{"formula": "monoclinic HfO2", "case": "Au_{i}, minimum-energy configuration at every charge state", "xc": "DD-r2SCAN", "remark": "a doubtful state; not checked against measurements", "Ω_rel for q = -1 with E_F at the valence-band maximum [Å³]": 13.6, "relaxation volume at charge -1, Fermi level at the bottom of the conduction band [Å³]": 12.3, "linear strain dependence of the formation energy under in-plane biaxial tension on (001), defect charge -1, Fermi level pinned at the valence band edge [meV/%]": -182, "∂E_form/∂ε for [100] uniaxial loading with free lateral relaxation, tensile strain positive, charge -1, Fermi energy at the VBM [meV/%]": -87}
{"formula": "4H-SiC", "case": "Ir_{i}, minimum-energy configuration at every charge state", "xc": "DFT (r2SCAN)", "remark": "not checked against measurements", "Ω_rel for q = +1 with E_F at the valence-band maximum [Å³]": 21.4, "relaxation volume at charge +1, Fermi level at the bottom of the conduction band [Å³]": 21.7, "linear strain dependence of the formation energy under in-plane biaxial tension on (001), defect charge +1, Fermi level pinned at the valence band edge [meV/%]": -560, "minimum ∂E_form/∂ε over orientations, uniaxial tension along [100] with lateral relaxation, charge state +1, Fermi level at E_v [meV/%]": -234, "strain coefficient of the formation energy (tension positive) for uniaxial loading along [100] with free lateral relaxation, most positive over orientations, charge +1, Fermi level at E_V [meV/%]": -220}
{"formula": "Si", "case": "W_{i}, minimum-energy configuration at every charge state", "xc": "DD-r2SCAN", "V_rel (q = 0) [Å³]": 2.5, "strain derivative of the formation energy in charge state 0 under tensile biaxial strain in the (001) plane [meV/%]": -20, "strain derivative of the defect formation energy under uniaxial tension along [110], charge state 0 [meV/%]": -9}
{"formula": "AlN", "case": "Zr_{Al}–Va_{N} complex, minimum-energy configuration at every charge state", "xc": "hybrid DFT (HSE06)", "remark": "not checked against measurements", "Ω_rel for q = -1 with E_F at the valence-band maximum [Å³]": 7.4, "relaxation volume at charge -1, Fermi level at the bottom of the conduction band [Å³]": 0.4, "linear strain dependence of the formation energy under in-plane biaxial tension on (001), defect charge -1, Fermi level pinned at the valence band edge [meV/%]": -256, "minimum ∂E_form/∂ε over orientations, uniaxial tension along [100] with lateral relaxation, charge state -1, Fermi level at E_v [meV/%]": -124, "strain coefficient of the formation energy (tension positive) for uniaxial loading along [100] with free lateral relaxation, most positive over orientations, charge -1, Fermi level at E_V [meV/%]": -74}
{"formula": "GaN", "case": "As_{N}–Va_{N} complex, minimum-energy configuration at every charge state", "xc": "DFT (r2SCAN)", "remark": "not checked against measurements", "V_rel (q = 0) [Å³]": 14.6, "strain derivative of the formation energy in charge state 0 under tensile biaxial strain in the (001) plane [meV/%]": -241, "dE_f/dε for uniaxial stress ∥ [100] (ε > 0 in tension, q = 0, min. over orientations) [meV/%]": -107, "rate of change of the formation energy with uniaxial-stress tensile strain along [100], q = 0, highest value over orientations [meV/%]": -29}